Calculated properties

At the r2SCAN+rVV10 level, a 3-atom Co cluster on the bare AlN(10-10) surface (most favorable lying-down configuration) shows a shortest Co-Co distance in the cluster of 2.24 Å, a min. distance to a surface nitrogen atom of 1.91 Å, a Σq_Bader over the cluster atoms of -0.23 e, a Hirshfeld-partitioned net spin moment on the supported cluster of 5.3 Bohr magnetons and an adhesion energy relative to the free cluster frozen in its supported geometry (positive = bound) of 5.67 eV.